{"compound": "ordered Hf0.6Ti0.4N", "space_group": "Immm, No. 71", "system": "C_N (site 3 of 3), 10% C-doped", "method": "PBEsol", "density of electronic states g(E) within roughly 0.4 eV on either side of the Fermi level [states/eV per atom]": 0.357}
{"compound": "MoReS2Te2", "space_group": "Imm2, No. 44", "system": "V_S[0] (next to 2 Mo and 1 Re), simulation box of 24 atoms", "method": "r2SCAN", "density of electronic states g(E) within roughly 0.4 eV on either side of the Fermi level [states/eV per atom]": 0.396}
{"compound": "δ-titanium hydride", "space_group": "Fm-3m, No. 225", "system": "V_Ti[0], simulation box of 48 atoms", "method": "r2SCAN", "density of electronic states g(E) within roughly 0.4 eV on either side of the Fermi level [states/eV per atom]": 0.382}
{"compound": "BaFeNiAl9", "space_group": "P-6m2, No. 187", "system": "Ni_i[0], simulation box of 24 atoms", "method": "PBEsol", "density of electronic states g(E) within roughly 0.4 eV on either side of the Fermi level [states/eV per atom]": 0.311}
{"compound": "CdSnSb2", "space_group": "P3m1, No. 156", "system": "Sb_Sn[0], simulation box of 36 atoms", "method": "WC", "density of electronic states g(E) within roughly 0.4 eV on either side of the Fermi level [states/eV per atom]": 0.302}
{"compound": "YNbSi4", "space_group": "C2", "method": "PBE", "remark": "doubtful: the average over energy may be far from the value at the Fermi level itself, and can even change the other way", "density of electronic states g(E) within roughly 0.4 eV on either side of the Fermi level [states/eV per atom]": 0.267}
{"compound": "AgCuIn4", "space_group": "I422, No. 97", "method": "LDA", "density of electronic states g(E) within roughly 0.4 eV on either side of the Fermi level [states/eV per atom]": 0.351}
{"compound": "Mg2AgLa", "space_group": "Fm-3m, No. 225", "method": "PBE", "density of electronic states g(E) within roughly 0.4 eV on either side of the Fermi level [states/eV per atom]": 0.545, "maximum zone-centre vibrational frequency of the computational cell [cm^-1]": 220.5}
{"compound": "ZrTa2Mo3C6", "space_group": "P2/m", "method": "rSCAN", "density of electronic states g(E) within roughly 0.4 eV on either side of the Fermi level [states/eV per atom]": 0.395}
{"compound": "Fe2Co3Ni3", "space_group": "Pmmm, No. 47", "system": "Mn_Ni (site 3 of 3), 8.33% Mn-doped", "method": "r2SCAN+rVV10", "density of electronic states g(E) within roughly 0.4 eV on either side of the Fermi level [states/eV per atom]": 0.694, "spin polarization near E_F [%]": -62.28, "net μ_spin per cell [μB]": 55.99, "maximum site-projected spin moment [μB]": 3.409}
{"compound": "TaWO4", "space_group": "Pmmm, No. 47", "method": "rSCAN", "density of electronic states g(E) within roughly 0.4 eV on either side of the Fermi level [states/eV per atom]": 0.392}
{"compound": "Si7C", "space_group": "P-43m", "method": "LDA", "density of electronic states g(E) within roughly 0.4 eV on either side of the Fermi level [states/eV per atom]": 0.079}